DFT results

| Formula | Case | Method | Hirshfeld charge of the nickel atom [e] | Ni Hirshfeld spin population |
|---|---|---|---|---|
| gaseous Ni(CO)3(py)⁻ | doublet, in loosely held pieces, anion of: tricarbonyl(pyridine)nickel | ωB97X-D3(BJ) | -0.19 | 0.09 |